First-principles data

## CaGe3 (#139), (100) face, 7.6 Å film
vdW-DF3-opt1 results
workfunction: 3.72 eV

## Mg5Pt2 (C2/c), (001) surface, 7.5 Å film
mTASK results
workfunction: 3.50 eV

## PdTa5 (#123), (110) face, 9.3 Å film
HSE06 results
workfunction: 4.68 eV

## Ta4ZnGaC2 (P-6m2), (11-20) surface, 7.7 Å film
r2SCAN results
workfunction: 3.80 eV

## Bi2In8Au, film, in (100) orientation,, about 8 Å thick (on the ordered crystal's own axes), with Ga for the outermost In
v2-sregTM results
workfunction: 3.95 eV

## Fe3As (P63/mmc), (0001) surface, 6.3 Å film
PBEsol results
workfunction: 4.72 eV

## Ag2HfCl6, neutral Hf vacancy in a sheet, 36-atom cell
PBEsol results
workfunction: 6.44 eV

## Tb2B2C3 (Cmmm), (100) surface, 6.6 Å film
PBEsol results
workfunction: 3.37 eV

## WNbTa2C2 (#156), (11-20) face, 4.6 Å film
HSE06 results
workfunction: 3.60 eV

## Zn2V3N (#213), (001) face, 9.7 Å film
r2SCAN results
workfunction: 4.06 eV

## TiZr2N2 (#12), (010) face, 4.6 Å film
PBEsol results
workfunction: 3.12 eV

## NiTaHf2 (#123), (110) face, 13.2 Å film
r2SCAN+rVV10 results
workfunction: 4.28 eV